Calculated properties

We ran transition-state theory on RPBE//r2SCAN+rVV10 on the etch step (*O)SiF3 + CF3(g) → *O• + SiF3(CF3)(g) (CF3• breaking the last Si-O back bond, from the Si side; once the site has reacted with 2 HF) on amorphous SiO2 with 4.1 F per nm² (at a site where one Si atom starts bonded to F at 1.56, F at 1.57, F at 1.57, O at 1.60 Å, 1.45 nm² cell) (remark: r2SCAN+rVV10 missed its lab check on barriers; a lower path may exist; one patch of a glass that a learned potential made; one site of one small amorphous model; semilocal DFT tends to lower or remove radicals' barriers; the surface is metastable, as it has a lower form) and found that its lg(r/s⁻¹) per free surface site at 25 °C, starting from the gas at a pressure of 1 Torr is -53.3, its lg(r/s⁻¹) per free surface site at 250 °C, starting from the gas at a pressure of 1 Torr is -30.3 and its lg(r/s⁻¹) per free surface site at 600 °C, starting from the gas at a pressure of 1 Torr is -17.9.
We ran RPBE//rev-vdW-DF2 on the reaction AlClF* → AlF* + Cl* on Al-terminated Ni2Al3(10-11) and found that its E_a from the adsorbed reactant is 0.30 eV.
We ran r2SCAN+rVV10 on a 6-atom Ir cluster on the bare m-WO₃(001) surface (lowest-energy 3D or upright configuration) and found that its shortest Ir-Ir distance in the cluster is 2.34 Å, its distance to the nearest surface O atom is 1.94 Å, its cluster net charge from Bader analysis is 1.86 e, its μ_spin(cluster), Hirshfeld is 1.0 μ_B and its E_adh, frozen free-cluster reference (positive = bound) is 7.30 eV.
When one H2 molecule in amorphous GeSe2 (at one cell's bottleneck, centred 2.21 Å from the nearest atom of the undisturbed glass, closest contact H to Se 2.72 Å) is calculated with r2SCAN on r2SCAN+rVV10 geometries (remark: not checked against measurements; a learned potential made the glass), the permeation activation energy E_P (maximum along the most favorable pathway through the glass, measured from the free gas) is 0.42 eV and the diffusion barrier (highest point on the lowest-barrier path through the glass, relative to the lowest-energy site) is 0.44 eV.
We ran r2SCAN+rVV10 on the ligand transfer F* + TiCl4 → Cl* + TiFCl3, which hands Cl to a top Hf atom (originally bonded to 6 F; already with 2 Cl in place of as many F) on HfF₄ (100) (A = 1.52 nm² per surface cell) (remark: other bonds change too) and found that its ZPE correction to the reaction energy (separated reactants → separated products) is 0.00 eV.
We ran HSE on an O vacancy near the interface of Al2O3 on Si(001) (1.0 Å into the amorphous Al2O3 from interface 2, the lower (001) face of Si against Al2O3, at a site bonded to 2 Al + 1 Si, Fermi level at the VBM of Si, against O2 molecules) (remark: one site in one model; a lower structure may be missing; not checked against measurements) and found that its defect formation energy in charge state +2 is 5.28 eV.
When the reaction Ni(dmap)2* + O* → Ni(CH3N(CH3)CH2C(CH3)O)(dmap)* + OH* on Ni(111) (dmap: 1-dimethylamino-2-propoxide) is calculated with harmonic transition-state theory on optB88-vdW//rev-vdW-DF2 (remark: the same calculation in rev-vdW-DF2 missed its lab check on barriers), the log₁₀(k_−1/s⁻¹), reverse step, per site with θ = 1 for each reacting adsorbate, T = 300 °C is 2.1.
We ran LAK on r2SCAN geometries on a hydroxyl's H at interstitial H (charge +1) in amorphous InGaZnO₄ cooled from the melt at 3 K/ps (remark: such values missed their lab check, which had only other elements; a learned potential made the glass; some sites include a lasting rearrangement of the glass) and found that its mean abs(C_Q) for ²H over 33 sites is 0.230 MHz, its ²H nuclear quadrupole coupling constant C_Q (absolute value, minimum over 33 sites) is 0.123 MHz, its maximum magnitude of the ²H quadrupolar coupling constant C_Q over 33 sites is 0.300 MHz, its spread (1 s.d.) in the absolute value of the nuclear quadrupole coupling constant C_Q of ²H among 33 sites is 0.045 MHz, its size of the quadrupole coupling C_Q of ²H, mean over the 3 sites where its O is bonded to 2 In is 0.246 MHz and its ²H C_Q magnitude (mean of the 5 sites on O bonded to 2 In and 1 Zn) is 0.271 MHz.
When HF₂⁻ attack on Si(SiH₃)(SnH₃)(OH)–H (molecular model of SiGeSn) in water with rupture of the Si–H bond (3 additional explicit H₂O, etchant at 1 mol L⁻¹, associative reaction path) is calculated with ωB97M-V/C-PCM//B3LYP-D4 (remark: this method missed its lab check; the change with temperature is unreliable), the decadic logarithm of the Eyring–Polanyi rate per bond in s⁻¹ at 80 °C with etchant at 1 mol dm⁻³ is 2.6.
When Hf-site Fe (Fe_Hf) in ordered Hf₀.₅Zr₀.₅O₂ (space group #7) (total magnetic moment 5 μB for q = +1 and 6 μB for q = 0) is calculated with HISS (remark: the same atoms are lower as another defect; the spin is unsure; such values missed their lab check), the vertical photoluminescence energy for electron capture at charge +1 is 4.23 eV.
We ran r²SCAN on an In atom (bonded to 5 O at 2.09 to 2.22 Å) in In₂O₃ (amorphous) (defect-free, melt-quenched sample 6) (remark: such values missed their lab check, which had only other elements; a learned potential made the glass) and found that its C_Q(¹¹⁵In) is -124 MHz and its EFG asymmetry parameter η is 0.68.
We ran GGA-PBEsol on Ti substituting for Co at the Σ9 (221)[1-10] symmetric tilt grain boundary in fluorite CoSi2 (0.79 solute atoms per nm²) (remark: not checked against measurements) and found that its minimum E_seg with respect to an equivalent bulk CoSi₂ site (negative if bound) is -2.19 eV.
When an O atom (bonded to 1 In and 3 Zn; 2.85 Å from the defect) at interstitial H (charge -1; as a hydroxyl; nearest metals Zn at 2.3 Å, Zn at 2.4 Å, Zn at 2.5 Å, In at 2.5 Å and Zn at 2.8 Å) in amorphous indium gallium zinc oxide with an atomic ratio of In:Ga:Zn = 5:1:6 is calculated with r²SCAN (remark: such values missed their lab check; a learned potential made the glass; it may ionize in a larger cell; metals trap two of the electrons, and in HSE06 such forms are almost never as stable as charge +1), the ¹⁷O QCC (C_Q) is -1.09 MHz and the EFG asymmetry parameter η is 0.70.
We ran r²SCAN on Cu dissolved in orthorhombic dinickel silicide (space group #62) (Δμ_i ≤ 0 and vacancy E_f ≥ 0 as the only bounds on the rich limits, no limits from other compounds) (remark: this method missed its lab check) and found that its equilibrium activation energy for diffusion by the Ni vacancy mechanism, relative to its most stable site (Ni-rich limit) is 3.24 eV and its activation energy for Ni-vacancy-mediated diffusion at equilibrium under Si-rich conditions, referenced to the most stable site is 1.50 eV.
When the recoil ejection of F from the surface of F/Al(110) at a coverage of 13.3 atoms/nm² (outermost F atom with 1 F-Al bond to the surface, 9.392 eV recoil along the outward surface normal, 0.90 nm² cell, 0 K, single trajectory) is calculated with r2SCAN molecular dynamics, the kinetic energy of F along the surface normal at t = 5.65 fs is 8.03 eV, the kinetic energy of F along the surface normal at t = 11.98 fs is 5.90 eV, the kinetic energy of F along the surface normal at t = 18.04 fs is 4.33 eV, the kinetic energy of F along the surface normal at t = 26.5 fs is 3.01 eV, the kinetic energy of F along the surface normal at t = 36.17 fs is 2.29 eV and the kinetic energy of F along the surface normal at t = 48.54 fs is 1.92 eV.
We ran HSE06 on r2SCAN+rVV10 geometries on Ta- and N-doped o-ZrO₂ (Pca2₁), Ta on 6.25% of cation sites and N on 3.12% of anion sites (zero pressure, single Zr₃₀Ta₂O₆₂N₂ SQS realization, uniform (no nucleation or domain walls) switching through the tetragonal phase) and found that its calculated E_g (at the transition state) is 5.0 eV.
When substitutional Ti on an Al site near the amorphous Al₂O₃/amorphous InGa₃Zn₂O₈ interface (0.0 Å into the amorphous InGa3Zn2O8 from interface 1, at a site bonded to 5 O, Fermi level at the VBM of amorphous InGa3Zn2O8, against hcp Ti and fcc Al) is calculated with HSE (remark: one site in one model; a hybrid's energy for a metal is a doubtful reference; not checked against measurements), the defect formation energy in charge state +1 is -3.14 eV and the defect formation energy in charge state 0 is 0.59 eV.
We ran HSE on Sb-site Bi (Bi_Sb) in tetragonal ordered Ga₀.₅Al₀.₅Sb (space group #115) (ordered alloy, chemical potentials referenced to the elemental phases) (remark: not checked against measurements) and found that its formation energy ΔE_f with the Fermi level at the center of the bandgap is 0.52 eV, its lowest-formation-energy charge state at midgap is 0.00 e and its defect formation energy at the valence band maximum (q = 0) is 0.52 eV.
When an O atom (bonded to 3 Ga; 3.10 Å from the defect) at an O vacancy (charge 0; the missing O was bonded to 3 Ga; nearest metals Ga at 1.6 Å, Ga at 1.8 Å, Ga at 2.1 Å, Ga at 3.1 Å and Ga at 3.3 Å) in Ga₂O₃ (amorphous) is calculated with HSE06 on r2SCAN geometries (remark: such values missed their lab check; a learned potential made the glass), the ¹⁷O QCC (C_Q) is 4.58 MHz.
We ran HSE on a Pt substitutional next to a F interstitial defect (Pt_Si–Fᵢ) in elemental silicon (lowest-energy configuration for each charge state) and found that its lowest principal value of the defect elastic dipole, q = +1, Fermi energy at the valence-band maximum (expansion positive) is -1.2 eV, its intermediate principal value of the force dipole tensor (elastic dipole, positive for dilation of the crystal) in the +1 charge state, E_F at the valence band top is -1.2 eV and its largest eigenvalue of the defect force-dipole tensor at charge +1, with the Fermi level at the valence band edge (positive when the defect expands the lattice) is 15.3 eV.
We ran DD-r2SCAN on Ga on Al's site next to interstitial H in α-Al2O3 (space group R-3c) (in its lowest form at each charge) (remark: not checked against measurements) and found that its relaxation volume of the defect with charge -1, electron chemical potential at the VBM is 7.6 Å³, its V_rel (q = -1, E_F = CBM) is -0.5 Å³, its rate of change of the formation energy with equibiaxial tensile strain in (001), charge -1, Fermi level at the top of the valence band is -449 meV/% and its formation energy change per unit tensile strain under [100] uniaxial stress, q = -1, E_F at the valence band maximum is -158 meV/%.
When O* on Ir(211) in the presence of 1.6 adsorbed MeCp per nm² (lateral cell area: 1.82 nm²) is calculated with rev-vdW-DF2 (remark: this method missed its lab check on clean surfaces; the clean surface's cell may differ in width), the adsorption energy penalty vs. the clean surface (positive = weaker binding) is -0.02 eV.
When the 8-formula-unit BaZrO₃ perovskite supercell with 1 Na substituted for Ba and 1 F for O (lowest-energy supercell configuration found, free of stress, orthorhombic Amm2, pseudocubic cell edges a ≤ b ≤ c) is calculated with GGA-PBEsol (remark: not checked against measurements; its symmetry isn't settled; includes local shifts around the defects), the average polar shift of Zr in the a direction is 0.001 Å, the mean polar off-centring of zirconium along the b axis is 0.001 Å and the c component of the average Zr polar displacement is 0.000 Å.
We ran HSE06+D3(BJ)//r2SCAN+rVV10 on the clean InP(110) surface with an adsorbed Ru_2 cluster (putative global minimum, including any reaction with the surface) (remark: the same calculation in r2SCAN+rVV10 missed its lab check; may include a change of the surface itself; an atom lies within the surface; it reacts with the surface, and a lower structure may well be missing) and found that its average adatom–adatom binding energy per atom of the cluster, isolated-adatom reference (positive = attractive) is 0.20 eV.